Computed values

When Fm-3m Ir(111) on Fm-3m Rb2SnCl6(111) is calculated with r2SCAN+rVV10 (remark: this method failed a lab check: work of separation), the work of separation is 0.408 J/m².
When Fd-3m silicon (100)/Fm-3m argon (100) is calculated with r2SCAN+rVV10, the work of separation is 0.104 J/m², the shortest distance across is 3.66 Å and the interface dipole is 0.183 eV.
When P63mc zinc oxide (11-20)/C2/c bismuth dioxide (100) is calculated with r2SCAN+rVV10, the work of separation is 1.00 J/m², the shortest distance across is 2.06 Å and the interface dipole is 1.48 eV.
When I4/mcm Fe2B(001) on Fm-3m ThN(100) is calculated with r2SCAN+rVV10, the work of separation is 4.11 J/m², the shortest distance across is 1.52 Å and the contact potential is 3.08 eV.
We ran r2SCAN+rVV10 on P-62m palladium silicide (11-21)/R-3c Ba3W2O9 (11-20) (remark: this method failed a lab check: work of separation) and found that its work of separation is 0.795 J/m².
When Im-3m niobium (111)/Cmce potassium peroxide (111) is calculated with r2SCAN+rVV10 (remark: this method failed a lab check: work of separation), the work of separation is 2.16 J/m².
When R-3m NiCl2(0001) on P63/mmc MoTe2(0001) is calculated with r2SCAN+rVV10, the work of separation is 0.291 J/m², the shortest distance across is 3.93 Å and the interface dipole is 0.348 eV.
We ran r2SCAN+rVV10 on Im-3m iron (100)/F-43m cadmium sulfide (100), lattice match 2 (remark: this method failed a lab check: work of separation) and found that its work of separation is 2.16 J/m².